Computed values

Cu2Ga2STe3 in Pc (P1 order with 42% unlike pairs) was studied in DFT (PBEsol), where its atomic volume equals 24.5 Å³/atom.
Within DFT (LDA), CoPtNi2Si4 in Amm2 (Amm2 ordering, 60% unlike pairs) (remark: doubtful: it includes the strain energy of another functional's geometry) is found to have an energy difference ΔE with respect to the I4mm arrangement having 100% dissimilar-atom pairs of 0.542 meV per atom.
Ca2Pd2Zn in Immm was studied in hybrid DFT (HSE06) (remark: without LO-TO splitting), where its maximum zone-center phonon frequency (no LO-TO splitting) equals 202 cm^-1.
BeSiN2 in Pmn21 was studied in r2SCAN+rVV10, where its theoretical energy gap equals 4.53 eV.